DFT results

formula  space group  case  theory  remark  result  measured
Ga5 Zn3  R3̄m, #166  neutral V_{Ga} center (next to 2 Ga and 4 Zn), gallium-rich, 32 atoms/cell  SG4  doubtful: it includes the strain energy of another functional's geometry  defect formation enthalpy ΔHf 0.48 eV  -
magnesium oxide  P6₃mc, #186  (112̄0) facet, 4.9 Å thick  SevenNet-l3i5 (machine-learned potential)  -  E_surf 1.30 J/m²  MgO (Fm-3m): mean surface energy 1.04 J/m² (powder, heat of solution)